{"compound": "K₂VBr₆", "space_group": "Fm3̄m", "method": "PBEsol", "magnetic moment [μB per atom]": 0.11}
{"compound": "RhPt(1 1 0)", "space_group": "I4₁/amd", "system": "9.5 Å thick film", "method": "WC", "remark": "doubtful: it includes the strain energy of another functional's geometry", "surface energy γ [J m-2]": 2.52}
{"compound": "GaBAl₃N₅", "space_group": "Cm", "method": "WC", "remark": "doubtful: it includes the strain energy of another functional's geometry", "energy relative to the composition-weighted average of Ga₂Al₃N₅ and B₂Al₃N₅ in their Imm2 forms [meV/atom]": 40.69}
{"compound": "Rh₆Zn₅B", "space_group": "Immm", "method": "AM05", "DOS within ~0.4 eV of EF [states/eV per atom]": 0.721}
{"compound": "MgNbPt₂(1 1 0)", "space_group": "P4/mmm", "system": "6.1 Å thick film", "method": "MS-PBEl", "work function φ [eV]": 4.33}
{"compound": "rhombohedral NdOF", "method": "N12", "magnetic moment [μB per atom]": 1.00}
{"compound": "BaPt₂In", "space_group": "P6₃/mmc", "system": "Sr atom occupying a Ba lattice site, 1-in-8 replacement", "method": "optPBE-vdW", "remark": "doubtful", "DOS within ~0.4 eV of EF [states/eV per atom]": 0.401}
{"compound": "ordered Ga₀.₅Al₀.₅P(112̄0)", "space_group": "R3̄m", "system": "9.6 Å thick film", "method": "TASK", "ionisation energy [eV]": 5.33}
{"compound": "Ag₂Cu(1 0 0)", "space_group": "P4/nmm", "system": "9.9 Å thick film", "method": "EAM (force field)", "surface energy γ [J m-2]": 1.21}
{"compound": "Zr6IrSb2", "space_group": "P-62m", "method": "TM", "average volume per atom [Å³ per atom]": 21.4}
{"compound": "MoVS₃Se", "space_group": "Pm", "system": "two-dimensional crystal, 2 ML", "method": "rVV10", "calculated E_gap [eV]": 0.00}
{"compound": "Rh₄InSn₆(0 0 1)", "space_group": "I4̄2m", "system": "14.5 Å thick film", "method": "HSE06", "remark": "doubtful: it includes the strain energy of another functional's geometry", "surface energy γ [J m-2]": 1.05}